DFT results

Q: What does r²SCAN give for amorphous iron-cobalt-boron (44 at.% Fe, 27 at.% Co and 29 at.% B) (remark: a learned potential made the glass)?
A: The dens. is 7.523 g/cc, the mean coordination number (MCN) is 12.1, the avg. bond length is 2.395 Å and the energy of formation is -0.0282 eV/atom.

Q: What does r²SCAN+rVV10 give for melt-quenched amorphous La22.3Hf11Al4.5O62.2 (remark: a learned potential made the glass)?
A: The dens. is 6.828 g/cc, the E-modulus is 101 GPa, the avg. CN of cations is 6.30, the avg. bond length is 2.321 Å and the energy of formation is -3.70 eV/atom.

Task: estimate the r²SCAN+rVV10 result for melt-quenched amorphous Si23.4Al17.7O30N28.9 (remark: a learned potential made the glass).
Answer: dens. 2.957 g/cc, E-modulus 177 GPa, avg. CN of cations 4.10, avg. bond length 1.763 Å and energy of formation -2.06 eV/atom

Q: What does r²SCAN give for amorphous cobalt-iron-tantalum-niobium (50 at.% Co, 21 at.% Fe, 17 at.% Ta and 12 at.% Nb) (remark: a learned potential made the glass)?
A: The dens. is 10.54 g/cc, the mean coordination number (MCN) is 12.6, the avg. bond length is 2.664 Å and the energy of formation is 0.0662 eV/atom.